{"formula": "C₄H₉P₇", "sg": "No. 11", "xc": "r2SCAN+D3(BJ)", "crystallographic density Dx [g/cc]": 1.647, "average nearest-neighbor distance [angstrom]": 1.386, "cell parameter a [angstrom]": 8.516, "lattice constant b [angstrom]": 5.462, "c lattice constant [angstrom]": 12.03, "angle between the a and c axes of the conventional cell [°]": 99.23}
{"formula": "La₂MnO₄", "sg": "No. 139", "xc": "GGA-PBEsol", "crystallographic density Dx [g/cc]": 7.123, "average nearest-neighbor distance [angstrom]": 2.131, "cell parameter a [angstrom]": 3.779, "c lattice constant [angstrom]": 12.96, "Mn-site bond length averaged over the 4 nearest neighbours [angstrom]": 1.889}
{"formula": "C5H10N10S2", "sg": "P-1", "xc": "r2SCAN+D3(BJ)", "crystallographic density Dx [g/cc]": 1.437, "average nearest-neighbor distance [angstrom]": 1.167, "cell parameter a [angstrom]": 7.514, "c lattice constant [angstrom]": 10.92, "mean first-shell distance at the S site [angstrom]": 1.669}
{"formula": "Cs₂F₆RbSb", "sg": "No. 225", "xc": "HSE", "crystallographic density Dx [g/cc]": 4.180, "average nearest-neighbor distance [angstrom]": 2.496, "cell parameter a [angstrom]": 9.771, "Rb-site bond length averaged over the 6 nearest neighbours [angstrom]": 2.694}
{"formula": "Mn₂MoS₄Se₂", "sg": "No. 156", "xc": "rev-vdW-DF2", "crystallographic density Dx [g/cc]": 5.052, "average nearest-neighbor distance [angstrom]": 2.368, "cell parameter a [angstrom]": 3.164, "c lattice constant [angstrom]": 18.66, "Mn-site bond length averaged over the 6 nearest neighbours [angstrom]": 2.295}
{"formula": "Co₃Fe₃Mn₂", "sg": "No. 69", "xc": "GGA-PBEsol", "remark": "doubtful", "crystallographic density Dx [g/cc]": 9.071, "average nearest-neighbor distance [angstrom]": 2.437, "cell parameter a [angstrom]": 6.846, "lattice constant b [angstrom]": 6.937, "c lattice constant [angstrom]": 7.004, "Mn-site bond length averaged over the 12 nearest neighbours [angstrom]": 2.450}
{"formula": "AsIn₅N₃P", "sg": "No. 160", "xc": "r²SCAN", "crystallographic density Dx [g/cc]": 6.089, "average nearest-neighbor distance [angstrom]": 2.277, "cell parameter a [angstrom]": 3.787, "c lattice constant [angstrom]": 47.55, "mean first-shell distance at the In site [angstrom]": 2.313}
{"formula": "NiO₆Sm₂Sn", "sg": "No. 123", "xc": "GGA-PBEsol", "crystallographic density Dx [g/cc]": 7.968, "average nearest-neighbor distance [angstrom]": 2.056, "cell parameter a [angstrom]": 3.916, "c lattice constant [angstrom]": 7.802, "Sm-site bond length averaged over the 12 nearest neighbours [angstrom]": 2.771}
{"formula": "GeNb₄Si₃W₂", "sg": "No. 8", "xc": "r²SCAN", "crystallographic density Dx [g/cc]": 9.601, "average nearest-neighbor distance [angstrom]": 2.521, "cell parameter a [angstrom]": 13.22, "lattice constant b [angstrom]": 7.094, "c lattice constant [angstrom]": 9.348, "angle between the a and c axes of the conventional cell [°]": 135.0}
{"formula": "BiISr₂", "sg": "No. 123", "xc": "GGA-PBEsol", "crystallographic density Dx [g/cc]": 5.601, "average nearest-neighbor distance [angstrom]": 3.304, "cell parameter a [angstrom]": 4.788, "c lattice constant [angstrom]": 6.609, "Sr-site bond length averaged over the 6 nearest neighbours [angstrom]": 3.359}
{"formula": "Sc2SiSe", "sg": "R-3m", "xc": "r²SCAN", "crystallographic density Dx [g/cc]": 3.946, "average nearest-neighbor distance [angstrom]": 2.721, "cell parameter a [angstrom]": 3.852, "c lattice constant [angstrom]": 19.35, "Se-site bond length averaged over the 6 nearest neighbours [angstrom]": 2.802}
{"formula": "AlCaCo₂Y", "sg": "No. 44", "xc": "r²SCAN", "crystallographic density Dx [g/cc]": 4.891, "average nearest-neighbor distance [angstrom]": 2.580, "cell parameter a [angstrom]": 3.916, "lattice constant b [angstrom]": 5.410, "c lattice constant [angstrom]": 8.775, "Al-site bond length averaged over the 4 nearest neighbours [angstrom]": 2.496}